{"compound": "InGaAl2Sb4", "space_group": "Amm2", "system": "neutral Sb vacancy (site 2 of 6), 32-atom cell", "method": "hybrid DFT (HSE06)", "remark": "doubtful", "net spin magnetisation per cell [μB]": 0.000, "maximum local spin moment [μB]": 0.000}
{"compound": "Nb2O5", "space_group": "C2/m", "system": "Co substituting for Nb, 25% Co", "method": "hybrid DFT (HSE06)", "net spin magnetisation per cell [μB]": 2, "maximum local spin moment [μB]": 1.448}
{"compound": "monoclinic In4ScN5", "space_group": "Cm", "system": "neutral Va_In (site 4 of 4), cell size N_atoms = 30", "method": "DFT (PBEsol)", "net spin magnetisation per cell [μB]": 3, "maximum local spin moment [μB]": 0.600}
{"compound": "orthorhombic VMgO3", "space_group": "Cmcm", "system": "Ta_V, 1/6 substitution", "method": "DFT-LDA", "net spin magnetisation per cell [μB]": 3.999, "maximum local spin moment [μB]": 0.948}
{"compound": "cubic barium iron tantalate (Ba2FeTaO6)", "space_group": "Fm-3m", "system": "neutral Va_Ta, cell size N_atoms = 40", "method": "r2SCAN+rVV10", "remark": "not the ground state", "net spin magnetisation per cell [μB]": 15, "maximum local spin moment [μB]": 3.795}
{"compound": "rhombohedral In2ZnGeO6", "space_group": "R3", "system": "Cd_In (site 1 of 2), 1/8 substitution", "method": "DFT (r2SCAN)", "net spin magnetisation per cell [μB]": 1, "maximum local spin moment [μB]": 0.118}
{"compound": "rhombohedral AlInO2", "space_group": "R-3m", "system": "neutral Va_In, cell size N_atoms = 28", "method": "AM05", "remark": "doubtful", "net spin magnetisation per cell [μB]": 0.044, "maximum local spin moment [μB]": 0.004}
{"compound": "TiZrI4", "system": "Nb_Zr in a sheet, 1/6 substitution", "method": "DFT (r2SCAN)", "net spin magnetisation per cell [μB]": 1, "maximum local spin moment [μB]": 1.419}